Calculated properties

K2TaNbO6 (R3m) by r2SCAN meta-GGA => elastic stiffness coefficient c$_{33}$ 264.8 GPa, elastic stiffness coefficient c$_{44}$ 36.81 GPa, Voigt-Reuss-Hill Poisson ratio ν$_{VRH}$ 0.350, speed of sound (longitudinal, polycrystalline) 6.051 km s⁻¹, transverse elastic wave velocity in the polycrystal 2.910 km s⁻¹, Debye temperature from elastic wave velocities 415.6 K
CaIrPtSi$_2$ (No. 119) by GGA-PBEsol => elastic stiffness coefficient c$_{33}$ 246.0 GPa, elastic stiffness coefficient c$_{44}$ 85.28 GPa, Voigt-Reuss-Hill Poisson ratio ν$_{VRH}$ 0.261, speed of sound (longitudinal, polycrystalline) 5.222 km s⁻¹, transverse elastic wave velocity in the polycrystal 2.969 km s⁻¹, Debye temperature from elastic wave velocities 385.8 K
ZrTiSe$_2$Te$_2$ (No. 156) by HSE06+D3(BJ) => elastic stiffness coefficient c$_{33}$ 66.50 GPa, elastic stiffness coefficient c$_{44}$ 25.71 GPa, Voigt-Reuss-Hill Poisson ratio ν$_{VRH}$ 0.194
SnMo$_4$S$_3$Se$_7$ (No. 156) by rVV10 => elastic stiffness coefficient c$_{33}$ 50.01 GPa, elastic stiffness coefficient c$_{44}$ 14.10 GPa, Voigt-Reuss-Hill Poisson ratio ν$_{VRH}$ 0.257
Nb2Ti3Mn (R-3m) by GGA-PBEsol => elastic stiffness coefficient c$_{33}$ 263.7 GPa, elastic stiffness coefficient c$_{44}$ 54.29 GPa, Voigt-Reuss-Hill Poisson ratio ν$_{VRH}$ 0.330, speed of sound (longitudinal, polycrystalline) 6.001 km s⁻¹, transverse elastic wave velocity in the polycrystal 3.020 km s⁻¹, Debye temperature from elastic wave velocities 402.8 K
PbSi2CGe2 (P3m1) by HISS => elastic stiffness coefficient c$_{33}$ 218.6 GPa, elastic stiffness coefficient c$_{44}$ 57.53 GPa, Voigt-Reuss-Hill Poisson ratio ν$_{VRH}$ 0.208, speed of sound (longitudinal, polycrystalline) 5.620 km s⁻¹, transverse elastic wave velocity in the polycrystal 3.413 km s⁻¹, Debye temperature from elastic wave velocities 414.8 K
Mg$_3$BN$_3$ (No. 123) by GGA-PBEsol => elastic stiffness coefficient c$_{33}$ 267.5 GPa, elastic stiffness coefficient c$_{44}$ 20.50 GPa, Voigt-Reuss-Hill Poisson ratio ν$_{VRH}$ 0.314
Zr$_2$Cu$_2$GeSiAs$_2$ (No. 115) by GGA-PBEsol => elastic stiffness coefficient c$_{33}$ 190.6 GPa, elastic stiffness coefficient c$_{44}$ 85.01 GPa, Voigt-Reuss-Hill Poisson ratio ν$_{VRH}$ 0.248, speed of sound (longitudinal, polycrystalline) 5.800 km s⁻¹, transverse elastic wave velocity in the polycrystal 3.357 km s⁻¹, Debye temperature from elastic wave velocities 440.9 K
BeCd$_2$S$_3$ (No. 119) by GGA-PBEsol => elastic stiffness coefficient c$_{33}$ 106.3 GPa, elastic stiffness coefficient c$_{44}$ 30.41 GPa, Voigt-Reuss-Hill Poisson ratio ν$_{VRH}$ 0.344, speed of sound (longitudinal, polycrystalline) 4.849 km s⁻¹, transverse elastic wave velocity in the polycrystal 2.365 km s⁻¹, Debye temperature from elastic wave velocities 287.8 K
Ti$_2$WC$_2$Si (No. 186) by GGA-PBEsol => elastic stiffness coefficient c$_{33}$ 378.0 GPa, elastic stiffness coefficient c$_{44}$ 190.2 GPa, Voigt-Reuss-Hill Poisson ratio ν$_{VRH}$ 0.245, speed of sound (longitudinal, polycrystalline) 7.276 km s⁻¹, transverse elastic wave velocity in the polycrystal 4.228 km s⁻¹, Debye temperature from elastic wave velocities 616.3 K
Cu$_2$ScGaS$_4$ (No. 82) by GGA-PBEsol => elastic stiffness coefficient c$_{33}$ 111.7 GPa, elastic stiffness coefficient c$_{44}$ 23.60 GPa, Voigt-Reuss-Hill Poisson ratio ν$_{VRH}$ 0.389, speed of sound (longitudinal, polycrystalline) 5.256 km s⁻¹, transverse elastic wave velocity in the polycrystal 2.239 km s⁻¹, Debye temperature from elastic wave velocities 281.1 K
Pt$_2$Cu$_3$ (No. 166) by GGA-PBEsol => elastic stiffness coefficient c$_{33}$ 333.0 GPa, elastic stiffness coefficient c$_{44}$ 60.83 GPa, Voigt-Reuss-Hill Poisson ratio ν$_{VRH}$ 0.331, speed of sound (longitudinal, polycrystalline) 4.708 km s⁻¹, transverse elastic wave velocity in the polycrystal 2.369 km s⁻¹, Debye temperature from elastic wave velocities 335.8 K
Ti$_4$PtAg (No. 123) by GGA-PBEsol => elastic stiffness coefficient c$_{33}$ 158.6 GPa, elastic stiffness coefficient c$_{44}$ 93.63 GPa, Voigt-Reuss-Hill Poisson ratio ν$_{VRH}$ 0.329, speed of sound (longitudinal, polycrystalline) 5.099 km s⁻¹, transverse elastic wave velocity in the polycrystal 2.576 km s⁻¹, Debye temperature from elastic wave velocities 339.9 K
LaRuIn5 (P4/mmm) by GGA-PBEsol => elastic stiffness coefficient c$_{33}$ 128.5 GPa, elastic stiffness coefficient c$_{44}$ 48.86 GPa, Voigt-Reuss-Hill Poisson ratio ν$_{VRH}$ 0.258, speed of sound (longitudinal, polycrystalline) 4.098 km s⁻¹, transverse elastic wave velocity in the polycrystal 2.340 km s⁻¹, Debye temperature from elastic wave velocities 270.2 K
ZrNiAuAl (No. 164) by GGA-PBEsol => elastic stiffness coefficient c$_{33}$ 261.6 GPa, elastic stiffness coefficient c$_{44}$ 66.12 GPa, Voigt-Reuss-Hill Poisson ratio ν$_{VRH}$ 0.307, speed of sound (longitudinal, polycrystalline) 5.105 km s⁻¹, transverse elastic wave velocity in the polycrystal 2.691 km s⁻¹, Debye temperature from elastic wave velocities 353.9 K
BaIr$_2$Sn$_2$ (No. 139) by GGA-PBEsol => elastic stiffness coefficient c$_{33}$ 101.3 GPa, elastic stiffness coefficient c$_{44}$ 47.68 GPa, Voigt-Reuss-Hill Poisson ratio ν$_{VRH}$ 0.274, speed of sound (longitudinal, polycrystalline) 3.624 km s⁻¹, transverse elastic wave velocity in the polycrystal 2.023 km s⁻¹, Debye temperature from elastic wave velocities 234.9 K